Simulation summary

In2AlAs2Sb (space group I-4m2) by PBEsol (remark: without LO-TO splitting) => top zone-centre optical mode 322 cm⁻¹